DFT results

When As₂In₃Sb (P1, triclinic) is calculated with PET-OMat-S+D3(BJ) (machine-learned potential), the formation energy from the elements is -0.1 eV/atom.
When Ba₂HfO₆Ti (Fm3̄m, cubic) is calculated with DFT (PBEsol), the formation energy from the elements is -3.4 eV/atom.